Simulation summary

1. PdCoMgO3 [R3m]: r²SCAN+U volume 10 Å³ per atom
2. Nb2Ba2O5 [P4/nmm]: DFT-r2SCAN largest atomic moment 0.31 μB, magnetisation 0.00 T, size of the spin polarisation at Fermi level 0.00 %, lead of parallel spins over the best other order -6 meV per magnetic atom
3. CoFe7Zr4 [P-3m1]: DFT-r2SCAN volume 15 Å³ per atom
4. Ge2SiP4 [I-4]: r²SCAN+rVV10 energy of formation 0.0 eV per atom
5. cubic TiCaO3 [Pm-3m], (211)-oriented surface: DFT-r2SCAN (remark: perhaps lowered by a distortion) surface energy 1.1 J/m²
6. CrScBa2N4 [P-1]: DFT-r2SCAN (remark: the magnetic order is undecided) net moment 0.0 μB per atom
7. InMnYO5 [Cm]: r²SCAN+U largest atomic moment 2.67 μB, magnetisation 0.00 T, lead of parallel spins over the best other order -1 meV per magnetic atom
8. Bi3RhCa3 [Cmcm]: DFT-r2SCAN density 6.61 g/cm³, energy above competing phases 66 meV/atom, cohesive energy 3.42 eV/atom, states at Fermi level 0.35 per eV per atom
9. Rh2Li10H7 [P4/mmm]: DFT-r2SCAN net moment 0.0 μB per atom
10. VAg3O4 [R-3]: DFT-r2SCAN shear modulus 6 GPa, Young's modulus 18 GPa
11. TaGa2Ge2 [Cmcm]: DFT-r2SCAN volume 18 Å³ per atom
12. AlCoMnHf [P4/nmm]: DFT-r2SCAN volume 15 Å³ per atom